Relaxed structures from a DFT study of interstitial Ni in In4AsP3 (P-43m)

They can include metastable forms and reference structures, such as a clean host or a free molecule. Learned potentials proposed many of the starting structures, and made any amorphous part.

A periodic cell (As6In24NiP18, charge +1, atomic moments summing to 0.9 μB), relaxed in r2SCAN+rVV10 with forces of up to 0.15 eV/Å left:
49
Lattice="-5.9341 -5.9341 5.9341 -5.9341 5.9341 5.9341 -5.9341 0 -11.8683" pbc="T T T"
In -7.469 -1.503 -10.33
P -8.888 0.062 -8.891
In -7.422 1.569 -7.426
P -8.883 -2.908 -5.964
As -5.916 0.052 -5.936
P -8.953 3.041 -5.898
As -11.837 5.903 -5.905
In -7.418 -1.463 -4.451
In -10.339 -4.276 -4.424
In -10.385 1.515 -4.402
P -11.881 -2.903 -2.962
P -8.878 0.026 -2.986
P -2.92 0.012 -2.968
P -11.899 2.965 -2.948
In -10.309 -1.488 -1.527
In -4.418 -1.481 -1.534
In -13.407 1.501 -1.502
In -7.434 1.523 -1.514
In -10.395 4.428 -1.5
P -8.863 -2.976 -0.047
As -11.806 0.044 -0.044
As -5.918 0.016 -0.021
P -8.883 3.001 -0.027
Ni -15.737 -0.996 0.979
In -10.295 -4.418 1.493
In -13.172 -1.479 1.514
In -7.415 -1.504 1.476
In -10.31 1.537 1.488
In -4.41 1.524 1.476
In -7.427 4.459 1.471
P -5.9 -2.948 2.945
P -14.883 -0.035 2.899
P -8.87 0.012 2.937
P -11.843 2.993 2.914
P -5.945 2.968 2.917
P -11.804 -2.989 2.98
In -7.394 -4.397 4.41
In -10.306 -1.492 4.412
In -4.419 -1.46 4.396
In -13.333 1.518 4.352
In -7.437 1.531 4.413
P -8.865 -2.963 5.92
As -11.854 0.005 5.881
As -5.919 0.033 5.908
P -8.893 3.002 5.908
In -7.425 -1.47 7.398
In -10.366 1.54 7.38
P -8.891 0.04 8.834
In -10.349 -1.489 10.204

A periodic cell (As6In24NiP18, charge +4), relaxed in r2SCAN+rVV10 with forces of up to 0.14 eV/Å left:
49
Lattice="-5.9341 -5.9341 5.9341 -5.9341 5.9341 5.9341 -5.9341 0 -11.8683" pbc="T T T"
P -8.877 -0.057 -8.895
In -7.489 1.512 -7.452
As -5.913 0.06 -5.969
P -8.92 2.985 -5.956
As -11.83 -0.053 -5.881
P -8.761 -3.106 -5.783
In -10.35 1.526 -4.452
In -10.567 -4.368 -4.431
In -7.443 -1.333 -4.423
P -2.977 -0.036 -3.015
P -11.83 3.005 -3.021
P -11.914 -2.9 -2.887
P -8.908 0.07 -2.941
In -13.369 1.535 -1.663
In -10.329 -1.456 -1.512
In -4.34 -1.502 -1.466
In -7.391 1.524 -1.501
In -10.387 4.448 -1.51
In -7.461 -4.37 -1.353
P -8.858 3.014 -0.065
As -5.948 -0.06 -0.027
P -8.95 -2.906 0.053
As -11.925 0.123 0.078
In -10.365 -4.417 1.534
In -13.374 -1.584 1.503
In -10.151 1.529 1.514
In -4.419 1.459 1.508
In -7.414 4.408 1.504
In -7.41 -1.521 1.55
Ni -13.445 1.484 1.58
P -11.996 2.821 2.806
P -14.788 0.119 2.89
P -5.925 2.932 2.949
P -5.927 -3.038 2.981
P -11.846 -2.949 2.978
P -8.859 -0.027 3.002
In -7.491 -4.451 4.423
In -10.341 -1.514 4.449
In -4.484 -1.504 4.375
In -7.372 1.465 4.431
In -4.444 4.417 4.389
P -8.912 -2.996 5.943
As -11.867 -0.013 5.926
P -8.887 2.891 5.911
As -5.955 5.911 5.905
In -7.474 -1.523 7.439
In -10.364 1.486 7.43
In -7.46 4.406 7.4
P -8.916 -0.013 8.888

A periodic cell (As12In48NiP36, charge +2, atomic moments summing to 1.6 μB), relaxed in r2SCAN+rVV10 with forces of up to 0.16 eV/Å left:
97
Lattice="5.9341 11.8683 5.9341 5.9341 5.9341 -11.8683 -5.9341 11.8683 -5.9341" pbc="T T T"
In 1.363 19.312 -16.274
P 0.017 14.85 -14.862
In 1.518 16.284 -13.38
In 4.429 25.273 -13.364
In 4.415 19.321 -13.239
P 2.956 8.919 -11.858
As 0.002 11.883 -11.873
As 5.947 11.861 -11.852
P 2.992 14.845 -11.876
As 0.025 17.827 -11.896
P 2.946 20.807 -11.835
In 4.391 10.388 -10.357
In 1.503 13.39 -10.381
In 7.429 13.406 -10.363
In -1.503 16.319 -10.391
In 4.423 16.303 -10.345
In 1.501 19.315 -10.342
In 7.447 19.323 -10.338
In 4.431 22.254 -10.335
P 2.96 5.951 -8.894
P -0.028 8.914 -8.886
P 5.896 8.947 -8.875
P 2.936 11.896 -8.877
P 8.879 11.906 -8.88
P 0.015 14.874 -8.928
P 5.934 14.852 -8.891
P 2.971 17.814 -8.896
P 8.898 17.806 -8.892
P 5.933 20.779 -8.896
P 2.975 23.762 -8.893
In -1.485 13.371 -7.55
In 4.403 7.454 -7.435
In 1.51 10.338 -7.44
In 7.436 10.382 -7.433
In 4.441 13.383 -7.444
In 1.514 16.308 -7.445
In 7.44 16.312 -7.429
In 4.431 19.322 -7.437
In 10.337 19.33 -7.445
In 1.52 22.247 -7.438
In 7.436 22.239 -7.441
In 4.438 25.268 -7.44
As 0.017 17.835 -5.956
P 2.976 2.985 -5.941
P 2.957 8.911 -5.903
As -0.043 11.931 -5.882
As 5.935 11.882 -5.927
P -2.916 14.784 -5.877
P 8.896 14.848 -5.926
P 2.995 14.867 -5.947
As 5.937 17.825 -5.925
P 2.969 20.777 -5.933
In 1.502 7.42 -4.418
In -1.507 10.263 -4.433
In 4.446 10.368 -4.425
Ni -1.575 13.412 -4.37
In 1.63 13.377 -4.438
In 7.443 13.388 -4.419
In 4.45 16.315 -4.421
In 10.344 16.307 -4.419
In -1.504 16.428 -4.415
In 1.513 19.331 -4.419
In 7.439 19.329 -4.417
In 4.43 22.24 -4.443
P 0 2.962 -2.963
P 2.981 5.93 -2.956
P 5.942 8.916 -2.959
P -2.915 11.944 -3.024
P -0.065 14.776 -3.035
P 5.938 14.845 -2.963
P 2.943 17.783 -2.975
P -0.002 20.781 -2.966
P 2.951 23.739 -2.987
P 0.013 8.888 -2.948
P 2.992 11.863 -2.944
In 1.506 4.415 -1.508
In -1.501 7.419 -1.506
In 4.419 7.47 -1.514
In 1.513 10.366 -1.506
In 4.452 13.387 -1.496
In 1.515 16.271 -1.494
In 7.44 16.304 -1.507
In 4.415 19.284 -1.507
In 1.506 22.238 -1.516
P 2.968 8.914 0.006
As 0.023 11.859 0.023
As 5.942 11.869 0.004
P 2.971 14.82 0.006
As -0.012 17.785 -0.024
As 5.93 17.8 0.003
P 2.945 20.754 -0.018
In 4.427 10.378 1.511
In 7.438 13.395 1.489
In 4.427 16.302 1.509
In 1.505 19.284 1.496
P 2.967 17.8 2.966
As 5.907 11.862 5.908

A periodic cell (As12In48NiP36, charge +2, atomic moments summing to 1.6 μB), relaxed in r2SCAN+rVV10 with forces of up to 0.13 eV/Å left:
97
Lattice="5.9341 11.8683 5.9341 5.9341 5.9341 -11.8683 -5.9341 11.8683 -5.9341" pbc="T T T"
In 1.385 19.336 -16.3
P 0.011 14.843 -14.852
In 1.505 16.288 -13.371
In 4.427 25.28 -13.365
In 4.439 19.339 -13.243
P 2.959 8.914 -11.865
As 0 11.881 -11.874
P 2.989 14.84 -11.879
As 0.008 17.83 -11.882
As 5.906 23.724 -11.883
As 5.952 11.856 -11.84
As 5.948 17.78 -11.842
P 2.937 20.8 -11.839
In 4.403 10.369 -10.355
In 1.507 13.386 -10.381
In 7.438 13.409 -10.358
In -1.498 16.308 -10.385
In 4.419 16.296 -10.34
In 1.498 19.314 -10.338
In 7.437 19.318 -10.344
In 4.423 22.239 -10.334
P 2.958 5.951 -8.897
P -0.021 8.917 -8.884
P 5.908 8.934 -8.866
P 2.958 11.898 -8.896
P 8.88 11.909 -8.874
P 0.019 14.864 -8.92
P 5.937 14.853 -8.892
P 2.968 17.814 -8.897
P 8.901 17.814 -8.897
P 5.93 20.775 -8.895
P 2.971 23.755 -8.892
In 1.513 10.368 -7.455
In -1.508 13.385 -7.546
In 4.397 7.455 -7.429
In 7.435 10.385 -7.427
In 4.443 13.382 -7.443
In 1.514 16.308 -7.442
In 7.443 16.312 -7.428
In 4.428 19.316 -7.435
In 10.349 19.324 -7.436
In 1.516 22.244 -7.435
In 7.433 22.234 -7.439
In 4.434 25.261 -7.44
P 2.987 14.858 -5.952
As 0.019 17.837 -5.956
P 2.97 2.981 -5.939
P 2.941 8.924 -5.909
As -0.048 11.925 -5.885
As 5.933 11.887 -5.925
P -2.902 14.783 -5.864
P 8.894 14.847 -5.924
As 5.938 17.824 -5.927
As 11.845 17.784 -5.946
P 2.971 20.778 -5.938
In 1.499 7.424 -4.423
In -1.496 10.262 -4.444
In 4.446 10.364 -4.426
Ni -1.583 13.399 -4.359
In 1.612 13.386 -4.421
In 7.446 13.383 -4.419
In 4.448 16.302 -4.429
In 10.342 16.301 -4.415
In -1.504 16.432 -4.415
In 1.508 19.338 -4.429
In 7.438 19.328 -4.417
In 4.432 22.235 -4.446
P 2.994 5.94 -2.964
P 5.939 8.916 -2.958
P -2.917 11.921 -3.01
P 2.992 11.86 -2.953
P -0.071 14.776 -3.029
P 5.939 14.843 -2.968
P 2.958 17.799 -2.995
P -0.003 20.784 -2.968
P 2.956 23.729 -2.992
P 0.018 2.966 -2.949
P 0.012 8.886 -2.943
In 1.526 4.45 -1.512
In -1.502 7.414 -1.504
In 4.424 7.473 -1.504
In 1.514 10.368 -1.507
In 4.449 13.382 -1.505
In 1.518 16.322 -1.507
In 7.443 16.299 -1.512
In 4.419 19.291 -1.511
In 1.506 22.237 -1.516
P 2.968 8.92 0.006
As 5.937 11.876 0.003
P 2.951 14.824 -0.016
As 5.93 17.796 -0.002
P 2.943 20.752 -0.018
In 4.428 10.381 1.511
In 7.444 13.389 1.491
In 4.425 16.294 1.507
In 1.499 19.288 1.5
P 2.964 17.795 2.965

A periodic cell (As12In48NiP36), relaxed in r2SCAN+rVV10:
97
Lattice="5.9341 11.8683 5.9341 5.9341 5.9341 -11.8683 -5.9341 11.8683 -5.9341" pbc="T T T"
In 1.487 16.28 -13.371
In 4.442 25.262 -13.358
P 2.97 14.836 -11.87
As 0.005 17.824 -11.88
P 3.019 20.835 -11.931
In 4.4 10.363 -10.382
In 1.504 13.379 -10.368
In -1.502 16.312 -10.371
In 4.434 16.285 -10.355
In 7.436 19.325 -10.365
In 1.54 19.353 -10.421
In 4.434 22.258 -10.356
P 0 8.913 -8.907
P 5.883 8.879 -8.932
P 2.961 11.874 -8.906
P 0 14.846 -8.913
P 5.946 14.816 -8.904
P 2.966 17.821 -8.931
P 5.93 20.78 -8.906
P 2.959 23.749 -8.896
P 5.92 26.706 -8.902
In 7.327 10.352 -7.465
In -1.509 13.364 -7.479
In 1.514 16.311 -7.463
In 4.422 19.312 -7.455
In 1.497 22.233 -7.451
In 4.397 7.433 -7.445
In 1.5 10.377 -7.44
In 4.41 13.389 -7.44
In 7.433 16.297 -7.446
In 7.435 22.239 -7.45
In 4.417 25.251 -7.438
P -2.997 14.809 -5.996
As 0.012 17.824 -5.958
P 8.884 20.767 -5.95
P 2.963 2.98 -5.935
As -0.003 5.941 -5.938
P 2.959 8.913 -5.937
As -0.012 11.887 -5.934
As 5.914 11.888 -5.926
P 2.943 14.843 -5.931
P 8.899 14.85 -5.933
As 5.923 17.805 -5.944
P 2.956 20.765 -5.948
As 5.929 23.742 -5.939
In -1.525 16.279 -4.557
In 1.504 7.447 -4.433
In -1.502 10.345 -4.448
In 4.41 10.377 -4.422
In -4.427 13.384 -4.43
In 1.452 13.414 -4.404
In 7.444 13.386 -4.43
In 4.417 16.299 -4.436
In 10.357 16.308 -4.428
In 1.504 19.319 -4.42
In 7.429 19.313 -4.435
In 4.422 22.223 -4.446
P -2.955 5.943 -2.956
P 2.965 5.94 -2.976
P 0.002 8.903 -2.966
P 5.942 8.908 -2.994
P -3 11.818 -3.002
P 2.941 11.887 -2.97
P 5.92 14.833 -2.976
P 2.972 17.814 -2.972
P 8.878 17.799 -2.972
P -0.002 20.783 -2.969
P 2.961 23.73 -2.993
P -0.046 14.894 -2.917
P -2.91 17.751 -2.91
Ni -1.959 15.805 -2.024
In 1.487 4.43 -1.538
In -1.491 7.442 -1.494
In 4.431 7.455 -1.528
In 1.515 10.354 -1.502
In -1.53 13.262 -1.538
In 4.413 13.379 -1.511
In 1.515 16.323 -1.494
In 7.423 16.292 -1.512
In 4.431 19.317 -1.516
In 1.504 22.241 -1.511
As 0.015 5.926 0.011
P 2.967 8.883 0.008
As 0.007 11.858 0.007
As 5.925 11.871 -0.012
P 2.964 14.845 0.001
As 0.023 17.833 0.024
P 2.966 20.772 -0.014
In 1.544 7.389 1.539
In 4.421 10.364 1.499
In 7.434 13.379 1.493
In 4.421 16.305 1.502
In 1.525 19.331 1.526
P 2.956 11.868 2.957
P 5.919 14.831 2.95
In 4.418 13.372 4.418
As 5.93 11.875 5.929

A periodic cell (As12In48NiP36, charge +1, atomic moments summing to 0.8 μB), relaxed in r2SCAN+rVV10 with forces of up to 0.14 eV/Å left:
97
Lattice="5.9341 11.8683 5.9341 5.9341 5.9341 -11.8683 -5.9341 11.8683 -5.9341" pbc="T T T"
In 1.487 16.27 -13.374
In 4.393 19.16 -13.383
P 2.968 14.835 -11.868
As -0.008 17.811 -11.895
P 3.011 20.845 -11.915
In 4.389 10.368 -10.381
In 1.497 13.379 -10.37
In -1.512 16.308 -10.368
In 4.435 16.279 -10.361
In 1.51 19.3 -10.402
In 7.446 13.341 -10.337
In 4.449 22.27 -10.331
In 7.464 25.266 -10.336
P -0.004 8.916 -8.904
P 5.877 8.875 -8.936
P 2.955 11.879 -8.904
P -0.003 14.847 -8.914
P 5.939 14.823 -8.886
P 2.98 17.814 -8.925
P 5.932 20.778 -8.896
P 2.961 23.75 -8.892
P 5.92 26.704 -8.904
In -1.513 13.365 -7.485
In 1.506 16.307 -7.464
In 4.382 7.432 -7.448
In 7.279 10.336 -7.438
In 1.499 10.376 -7.443
In 4.386 13.396 -7.434
In 7.439 16.309 -7.442
In 4.425 19.315 -7.443
In 1.504 22.237 -7.443
In 7.438 22.244 -7.443
In 4.421 25.254 -7.434
P -3.004 14.807 -5.996
As 0.025 17.85 -5.964
P 2.962 2.981 -5.937
P 2.955 8.914 -5.938
As -0.024 11.88 -5.937
As 5.91 11.916 -5.919
P 2.924 14.851 -5.908
P 8.899 14.854 -5.932
As 5.925 17.806 -5.939
P 2.961 20.771 -5.944
P 8.883 20.767 -5.947
As 5.927 23.742 -5.94
In -1.511 16.281 -4.604
In 1.498 7.446 -4.437
In -1.504 10.338 -4.444
In 4.409 10.375 -4.434
In -4.436 13.381 -4.437
In 1.464 13.365 -4.406
In 7.456 13.396 -4.418
In 4.424 16.302 -4.43
In 10.36 16.31 -4.425
In 1.517 19.33 -4.41
In 7.427 19.318 -4.43
In 4.424 22.229 -4.441
P -2.955 5.942 -2.954
P 2.963 5.945 -2.978
P 0 8.9 -2.965
P 5.953 8.92 -3.004
P -3.005 11.825 -3.003
P 2.95 11.872 -2.952
P 5.924 14.837 -2.973
P 2.978 17.817 -2.971
P 8.876 17.797 -2.976
P 0.004 20.79 -2.969
P 2.959 23.731 -2.991
P -0.051 14.918 -2.924
P -2.894 17.75 -2.907
Ni -1.941 15.837 -1.973
In 1.484 4.434 -1.545
In -1.496 7.443 -1.494
In 4.429 7.46 -1.542
In 1.514 10.336 -1.497
In 4.426 13.381 -1.508
In 1.538 16.339 -1.484
In 7.426 16.295 -1.509
In 4.434 19.321 -1.51
In -1.473 19.352 -1.475
In 1.511 22.245 -1.505
As 0.008 5.921 0.009
P 2.977 8.877 0.02
As 0.026 11.861 0.018
As 5.929 11.871 -0.007
P 2.972 14.844 -0.003
As 0.025 17.834 0.026
As 5.928 17.808 -0.006
P 2.965 20.77 -0.01
In 4.424 10.374 1.506
In 1.513 13.406 1.514
In 7.437 13.383 1.496
In 4.423 16.31 1.504
P 5.918 14.833 2.949
P 2.96 11.876 2.961
In 4.421 13.38 4.423
As 5.927 11.874 5.928

A periodic cell (As6In24NiP18, charge +2, atomic moments summing to 1.5 μB), relaxed in r2SCAN+rVV10 with forces of up to 0.19 eV/Å left:
49
Lattice="-5.9341 -5.9341 5.9341 -5.9341 5.9341 5.9341 -5.9341 0 -11.8683" pbc="T T T"
In -7.408 1.531 -7.437
As -5.931 -0.034 -5.979
P -8.881 2.984 -5.95
P -8.927 -2.927 -5.926
In -10.372 -4.397 -4.432
In -7.411 -1.51 -4.433
In -10.189 1.483 -4.429
P -11.877 -2.953 -2.983
P -2.952 0.008 -2.997
P -11.957 2.902 -3.034
P -8.871 -0.036 -2.945
In -4.409 -1.484 -1.566
In -10.315 4.445 -1.558
In -7.455 -4.417 -1.521
In -10.379 -1.513 -1.512
In -13.466 1.475 -1.474
In -7.403 1.501 -1.521
P -8.908 2.947 -0.052
P -8.919 -2.972 -0.022
As -11.88 0.011 -0.036
As -5.915 -0.035 -0.013
In -7.47 4.446 1.444
In -10.371 -4.44 1.474
In -13.356 -1.487 1.496
In -7.467 -1.511 1.471
In -1.544 -1.28 1.518
In -10.384 1.522 1.46
In -4.452 1.533 1.453
P -11.87 -2.976 2.934
P -14.832 0.019 2.918
P -8.954 -0.022 2.913
P -5.958 2.984 2.904
P -5.964 -2.927 2.97
P -3.022 0.083 2.999
P -11.851 2.952 2.963
In -7.457 1.491 4.236
In -7.464 -4.401 4.406
In -10.389 -1.51 4.408
In -4.412 -1.503 4.393
In -4.486 4.378 4.443
As -5.929 -5.89 5.901
P -8.916 -2.951 5.911
As -11.877 0.014 5.905
As -6 0.025 5.966
P -8.857 2.913 5.989
Ni -7.011 1.975 6.996
In -7.514 -1.529 7.485
In -10.428 1.479 7.489
P -8.978 -0.032 8.937

A periodic cell (As6In24NiP18, charge +2, atomic moments summing to 1.6 μB), relaxed in r2SCAN+rVV10 with forces of up to 0.48 eV/Å left:
49
Lattice="-5.9341 -5.9341 5.9341 -5.9341 5.9341 5.9341 -5.9341 0 -11.8683" pbc="T T T"
P -8.884 -0.043 -8.853
In -10.365 -1.536 -7.409
In -7.414 1.462 -7.412
In -10.31 4.406 -7.383
P -8.926 -3.01 -5.907
As -5.933 -0.065 -5.891
As -11.863 -0.042 -5.89
P -8.898 2.9 -5.912
As -11.868 5.872 -5.909
In -10.369 -4.475 -4.395
In -13.359 -1.544 -4.371
In -7.484 -1.539 -4.414
In -10.372 1.482 -4.4
In -4.452 1.472 -4.411
In -13.343 4.394 -4.361
P -8.93 -0.041 -2.956
P -11.862 -3.013 -2.935
P -5.993 -2.958 -2.902
P -14.84 -0.039 -2.95
P -3 0.002 -2.903
P -11.865 2.904 -2.919
In -7.447 1.482 -1.593
In -7.48 -4.464 -1.486
In -10.371 -1.533 -1.481
In -4.42 -1.549 -1.478
In -13.406 1.476 -1.476
In -10.378 4.39 -1.483
P -8.937 -3.017 0.016
As -11.904 -0.048 0.01
As -6.024 0.01 0.066
P -8.858 2.85 0.1
In -7.461 -1.646 1.536
In -13.403 -1.541 1.517
In -4.307 1.425 1.478
In -10.512 1.488 1.549
In -7.494 4.526 1.499
Ni -7.305 1.663 1.725
P -8.877 0.027 2.934
P -11.859 -2.968 2.961
P -5.928 -3.007 3.014
P -14.84 -0.059 3.004
P -5.947 2.909 2.955
In -7.416 -4.466 4.466
In -10.373 -1.555 4.467
In -7.504 1.452 4.59
P -8.867 -2.975 5.941
As -11.85 -0.001 5.935
P -8.929 2.976 6.019
In -10.37 1.473 7.497

A periodic cell (As6In24NiP18, charge +2, net moment 2 μB), relaxed in HSE06 with forces of up to 0.23 eV/Å left:
49
Lattice="-5.9341 -5.9341 5.9341 -5.9341 5.9341 5.9341 -5.9341 0 -11.8683" pbc="T T T"
P -8.894 -0.026 -8.896
In -7.47 1.508 -7.448
As -5.911 0.045 -5.962
P -8.829 -3.04 -5.859
As -11.851 -0.024 -5.912
P -8.918 2.967 -5.949
In -10.522 -4.401 -4.441
In -7.438 -1.375 -4.432
In -10.362 1.515 -4.441
P -2.978 -0.023 -2.992
P -11.852 3 -3.008
P -11.909 -2.928 -2.933
P -8.911 0.045 -2.948
In -13.364 1.515 -1.623
In -10.33 -1.504 -1.529
In -4.401 -1.503 -1.496
In -7.413 1.512 -1.497
In -10.381 4.426 -1.498
In -7.434 -4.4 -1.364
P -8.921 -2.924 0.043
As -11.877 0.045 0.02
As -5.936 -0.027 -0.011
P -8.866 2.999 -0.029
In -10.358 -4.42 1.524
In -13.357 -1.592 1.489
In -7.407 -1.507 1.54
In -1.535 -1.511 1.478
In -10.225 1.512 1.504
In -4.424 1.481 1.503
In -7.418 4.417 1.523
Ni -13.429 1.489 1.565
P -14.806 0.062 2.926
P -11.935 2.894 2.89
P -11.851 -2.968 2.982
P -5.926 -3.003 2.986
P -8.866 -0.011 2.989
P -5.916 2.949 2.962
In -7.477 -4.439 4.421
In -10.347 -1.506 4.43
In -4.449 -1.503 4.412
In -7.398 1.494 4.431
P -8.912 -2.982 5.934
P -8.903 2.931 5.91
As -5.966 5.912 5.903
As -11.85 -0.022 5.951
In -7.467 -1.51 7.425
In -10.36 1.508 7.437
P -8.913 -0.007 8.883
In -10.363 -1.507 10.345

A periodic cell (As6In24NiP18, charge +1, net moment 1 μB), relaxed in HSE06 with forces of up to 0.13 eV/Å left:
49
Lattice="-5.9341 -5.9341 5.9341 -5.9341 5.9341 5.9341 -5.9341 0 -11.8683" pbc="T T T"
In -7.486 1.481 -7.482
P -8.944 -2.998 -5.997
As -5.912 0.008 -6.007
P -8.924 2.921 -5.952
In -7.47 -1.492 -4.609
In -10.408 1.467 -4.472
In -10.375 -4.428 -4.439
P -11.926 -2.993 -3.009
P -8.892 -0.027 -2.964
P -2.971 0.001 -3.002
P -11.887 2.921 -2.992
P -5.943 2.954 -2.995
P -5.977 -2.957 -2.939
Ni -7.853 -1.969 -1.975
In -13.416 1.476 -1.556
In -10.522 -1.505 -1.532
In -4.408 -1.495 -1.508
In -7.436 1.512 -1.505
In -10.378 4.367 -1.546
P -8.874 -2.962 -0.05
As -11.929 0.008 0.012
As -5.936 -0.004 -0.005
P -8.921 2.955 -0.007
In -10.382 -4.44 1.487
In -13.408 -1.561 1.482
In -7.447 -1.496 1.513
In -10.379 1.496 1.485
In -4.43 1.501 1.502
In -7.454 4.393 1.512
P -5.962 -2.993 2.939
P -14.878 -0.061 2.92
P -2.983 -0.036 2.936
P -8.932 0.002 2.957
P -5.946 2.941 2.962
In -7.445 -4.451 4.414
In -10.359 -1.541 4.399
In -4.463 -1.526 4.377
In -13.389 1.305 4.431
In -7.454 1.493 4.415
In -4.45 4.404 4.42
P -8.917 -3.001 5.904
As -5.963 -0.043 5.904
P -8.908 2.951 5.917
As -5.936 5.922 5.927
As -11.842 -0.064 5.953
In -7.488 -1.525 7.403
In -10.368 1.508 7.428
In -7.443 4.406 7.417
P -8.935 -0.034 8.877

A periodic cell (As6In24NiP18), relaxed in HSE06 with forces of up to 0.14 eV/Å left:
49
Lattice="-5.9341 -5.9341 5.9341 -5.9341 5.9341 5.9341 -5.9341 0 -11.8683" pbc="T T T"
In -7.474 1.472 -7.475
P -8.934 -2.998 -6.003
As -5.918 0.006 -5.982
P -8.922 2.915 -5.951
In -7.449 -1.532 -4.568
In -10.362 -4.419 -4.433
In -10.343 1.422 -4.42
P -11.926 -2.993 -3.004
P -2.979 -0.004 -2.994
P -11.874 2.907 -2.99
P -5.937 2.944 -3
P -5.993 -2.935 -2.93
P -8.869 -0.079 -2.934
Ni -7.918 -2.032 -2.054
In -13.412 1.465 -1.559
In -10.49 -1.521 -1.525
In -4.436 -1.498 -1.51
In -7.443 1.495 -1.514
In -10.386 4.372 -1.527
P -8.872 -2.926 -0.08
As -11.916 0.006 0.007
As -5.929 0.011 0.01
P -8.921 2.942 -0.004
In -10.33 -4.409 1.45
In -13.396 -1.561 1.476
In -7.462 -1.494 1.492
In -10.417 1.527 1.525
In -4.423 1.507 1.51
In -7.46 4.403 1.502
P -5.97 -2.982 2.936
P -14.88 -0.069 2.922
P -2.977 -0.041 2.941
P -8.93 0.006 2.956
P -5.95 2.95 2.962
In -7.452 -4.451 4.407
In -10.379 -1.524 4.398
In -4.464 -1.529 4.383
In -13.409 1.371 4.384
In -7.456 1.492 4.419
In -4.449 4.403 4.429
P -8.923 -2.989 5.899
As -11.879 -0.035 5.927
As -5.948 -0.031 5.918
P -8.911 2.959 5.92
As -5.94 5.928 5.928
In -7.481 -1.528 7.399
In -10.385 1.508 7.416
In -7.432 4.396 7.425
P -8.943 -0.036 8.865

A periodic cell (As6In24NiP18, charge +4), relaxed in HSE06 with forces of up to 0.17 eV/Å left:
49
Lattice="-5.9341 -5.9341 5.9341 -5.9341 5.9341 5.9341 -5.9341 0 -11.8683" pbc="T T T"
P -8.905 -0.04 -8.892
In -7.516 1.515 -7.446
As -5.896 0.064 -5.981
As -11.887 -0.001 -5.876
P -8.914 2.983 -5.938
P -8.767 -3.095 -5.813
In -10.634 -4.396 -4.405
In -7.468 -1.262 -4.416
In -10.353 1.535 -4.448
P -2.975 -0.033 -2.988
P -11.852 2.997 -3.011
P -11.945 -2.924 -2.912
P -8.937 0.065 -2.93
In -13.296 1.454 -1.578
In -10.325 -1.532 -1.542
In -7.411 1.533 -1.509
In -10.426 4.358 -1.451
In -4.358 -1.435 -1.399
In -7.471 -4.403 -1.248
As -11.804 -0.02 -0.053
As -5.978 -0.017 0.007
P -8.856 3.001 -0.023
P -8.951 -2.927 0.074
In -13.288 -1.556 1.424
In -10.272 1.458 1.435
In -1.536 -1.514 1.5
In -4.429 1.495 1.513
In -7.423 4.418 1.525
In -10.369 -4.416 1.569
In -7.442 -1.502 1.554
Ni -13.826 1.977 1.963
P -14.689 0.128 2.821
P -11.985 2.839 2.833
P -11.864 -2.953 2.977
P -5.947 -3.016 2.983
P -8.886 0.014 2.984
P -5.926 2.961 2.966
In -7.492 -4.428 4.43
In -10.33 -1.515 4.405
In -4.566 -1.432 4.367
In -7.412 1.504 4.418
P -8.922 -2.98 5.936
P -8.897 2.926 5.927
As -5.952 5.892 5.888
As -11.818 -0.031 5.952
In -7.493 -1.509 7.439
In -10.348 1.52 7.457
P -8.909 0.014 8.901
In -10.338 -1.52 10.326

A periodic cell (As6In24NiP18, charge -2), relaxed in HSE06 with forces of up to 0.14 eV/Å left:
49
Lattice="-5.9341 -5.9341 5.9341 -5.9341 5.9341 5.9341 -5.9341 0 -11.8683" pbc="T T T"
In -7.526 1.443 -7.496
P -8.92 -2.974 -6.157
As -5.881 0.014 -6.019
P -8.967 2.88 -5.979
As -11.641 -5.731 -5.724
In -7.453 -1.535 -4.65
In -10.319 1.388 -4.393
In -9.761 -3.831 -3.843
P -12.081 -2.978 -3.017
P -2.943 0.017 -2.981
P -11.896 2.879 -3.032
P -5.89 2.91 -3.022
P -6.03 -2.893 -2.9
P -8.846 -0.101 -2.917
Ni -8.278 -2.331 -2.346
In -13.429 1.439 -1.618
In -10.591 -1.537 -1.538
In -4.423 -1.493 -1.53
In -7.473 1.525 -1.541
In -10.394 4.266 -1.525
P -8.87 -2.896 -0.101
As -11.949 0.022 0.036
As -5.954 0.013 -0.017
P -8.92 2.92 0.061
In -10.268 -4.397 1.416
In -13.401 -1.656 1.452
In -7.494 -1.489 1.481
In -4.439 1.502 1.486
In -7.448 4.404 1.527
In -10.465 1.56 1.588
P -6.018 -2.998 2.927
P -14.875 -0.25 2.927
P -2.987 -0.061 2.879
P -8.938 0.018 2.971
P -5.936 2.947 2.983
In -4.49 -1.53 4.31
In -10.374 -1.542 4.384
In -13.452 1.298 4.358
In -7.458 1.496 4.441
In -7.345 -4.556 4.492
In -4.542 4.472 4.516
P -8.928 -3.034 5.85
As -5.949 -0.051 5.912
As -11.864 -0.039 5.927
P -8.892 2.987 5.935
In -7.331 4.479 7.332
In -7.561 -1.529 7.36
In -10.389 1.533 7.419
P -9.002 -0.058 8.853
